First-principles data

| Crystal | System | Theory | Remark | Result |
|---|---|---|---|---|
| pristine W(110) | HfCl4 adsorbed on a full inhibitor layer of 1-octanethiol (bound by OctSH → C8H17S* + ½ H2; 6.1 per nm²), simulation cell cross-section 1.48 nm² | rev-vdW-DF2//r2SCAN+rVV10 | not checked against measurements | energy of molecular adsorption, with negative values meaning bound -0.26 eV |
| hydroxylated monoclinic HfO2(-111) slab with a terminal OH density of 2.3 nm⁻² and a bridging OH density of 2.3 nm⁻² | reaction Ru(tmm)(CO)3 → RuC7H6O3* (in which the surface's O-H bond parts; Ru(tmm)(CO)3 = tricarbonyl(trimethylenemethane)ruthenium) at a full inhibitor layer of (dimethylamino)trimethylsilane (bound by SiMe3(NMe2) + H* → SiC3H9* + C2H7N; 3.1 per nm²), in-plane cell area 1.31 nm², pressure of the gas 10 Pa | transition-state theory on ωB97M-V//r2SCAN+rVV10 | not checked against measurements; a higher saddle may lie on the way; other bonds change too; with estimated vibrations | log10(k_−1/s⁻¹) for the reverse step at 250 °C 8.7 |
| bare TiN(100) | reaction [C6H6O3P]* + Ru(tmm)(CO)3 → [C6H6O3P]Ru(tmm)(CO)2* + CO (Ru(tmm)(CO)3 = tricarbonyl(trimethylenemethane)ruthenium) at a full inhibitor layer of phenylphosphonic acid (bound by PhPO3H2 → PC6H6O3* + ½ H2; 4.5 per nm²), 1.78 nm² cell | optB88-vdW//r2SCAN+rVV10 | not checked against measurements; from a constrained structure, not a true saddle; its electronic state is in doubt | E_a from the adsorbed state 5.65 eV |
| native oxide of molybdenum, modeled as amorphous MoO3 with 4.1 OH per nm² | reaction O-H* + MoO2Cl2 → O-MoO2Cl* + HCl at a full inhibitor layer of pyridine (bound by pyridine → C5H4N* + H*; 2.0 per nm²), simulation cell cross-section 1.46 nm² | r2SCAN+rVV10 | not checked against measurements; from a constrained structure, not a true saddle; one patch of a glass that a learned potential made | transition-state energy relative to the separated reactants -0.79 eV; change in transition-state energy on inhibition, inhibited minus uninhibited, most favourable site on each surface -0.82 eV |
| wurtzite-type CoO(0001) surface with a bridging OH coverage of 5.7 nm⁻² (model of the native oxide of Co) | reaction MoO2Cl2 → MoO2Cl* + Cl* at a full inhibitor layer of butylphosphonic acid (bound by BuPO3H2 → PC4H10O3* + H*; 2.8 per nm²), less one molecule per cell,, simulation cell cross-section 1.40 nm² | rev-vdW-DF2//r2SCAN+rVV10 | not checked against measurements; the inhibitors move aside, over an unknown barrier; this method nearly closes the oxide's gap | transition-state energy relative to the separated reactants -2.09 eV; change in transition-state energy on inhibition, inhibited minus uninhibited, most favourable site on each surface -0.02 eV; reaction energy from the separated reactants to the adsorbed products -2.22 eV |
| pristine Ru(0001) | reaction [C8H19O3P]* + Ru(tmm)(CO)3 → [C8H19O3P]Ru(tmm)(CO)2* + CO (Ru(tmm)(CO)3 = tricarbonyl(trimethylenemethane)ruthenium) at a full inhibitor layer of octylphosphonic acid (bound by OctPO3H2 → PC8H18O3* + ½ H2; 5.7 per nm²), in-plane cell area 1.57 nm², pressure of the gas 10 Pa | transition-state theory on r2SCAN+rVV10 | not checked against measurements; a structure isn't fully relaxed; an inhibitor lifts off the surface, over an unknown barrier; from a constrained structure, not a true saddle; with estimated vibrations | Arrhenius activation energy of the surface reaction starting from the adsorbed state at 250 °C 3.97 eV; log₁₀ of the Arrhenius prefactor for the surface reaction starting from the adsorbed state, in s⁻¹, at 250 °C 12.5; log10 of the forward rate constant from the adsorbed state (s⁻¹) at 250 °C -25.8; log10 γ (γ = reaction probability per collision) at 250 °C -41.2 |
| bare Cu(111) | reaction [C4H3S]* + Ru(tmm)(CO)3 → [C4H3S]Ru(tmm)(CO)2* + CO (Ru(tmm)(CO)3 = tricarbonyl(trimethylenemethane)ruthenium) at a full inhibitor layer of thiophene (bound by thiophene → C4H3S* + ½ H2; 4.7 per nm²), less one molecule per cell,, 1.48 nm² cell, gas at 10 Pa | transition-state theory on optB88-vdW//r2SCAN+rVV10 | not checked against measurements; an unconfirmed saddle; with estimated vibrations | Arrhenius activation energy of the surface reaction starting from the adsorbed state at 250 °C 1.99 eV; log10 of the forward rate constant from the adsorbed state (s⁻¹) at 250 °C -6.6; log10(k_−1/s⁻¹) for the reverse step at 250 °C 6.8; log10 γ (γ = reaction probability per collision) at 250 °C -16.7 |
| ZnO(0001) (wurtzite, hydroxylated, bridging OH 5.6/nm²) | reaction Ru(dmbd)(CO)3 → RuC9H10O3* (in which the surface's O-H bond parts; Ru(dmbd)(CO)3 = tricarbonyl(2,3-dimethylbutadiene)ruthenium), simulation cell cross-section 1.08 nm² | r2SCAN+rVV10 | not checked against measurements; the polar slab has an unscreened field | ΔE_rxn (separated reactants → adsorbed products, surface annealed) -1.42 eV |